Simulation summary

crystal, symmetry, system, theory, calculated electronic gap between occupied and empty levels [eV]
Na2AuSb, "Cmcm, no. 63", "Ge_Sb, Ge doping level: 12.5%", PBEsol, 0.000